According to r2SCAN+rVV10, initially unpassivated platinum (111) surface with bromine adsorbed to an areal density of 5.0 atoms/nm² (0.80 nm² supercell) (remark: r2SCAN+rVV10's magnetism here may be an artefact; this method missed its lab check on level shifts) has a work function shift with respect to the unmodified surface of -0.79 eV.